Computed values

h-BN (P6₃/mmc), vacancy–O defect pair (V_B–O_N), at the measured lattice, charge -1, spin 1/2, about C2v symmetry, nucleus: B with 3 N at 1.43 to 1.45 Å, 3.77 Å from the atom with the most spin, mean of 2 alike | PBEsol on HSE06 geometries | isotropic ¹¹B hyperfine coupling constant: 2.40 MHz | dipolar hyperfine coupling T of ¹¹B (A∥ = a_iso + 2T): 0.57 MHz | e²qQ/h for ¹¹B: 3.43 MHz | integrated spin magnetization in the atom's Voronoi volume: 0.002 electrons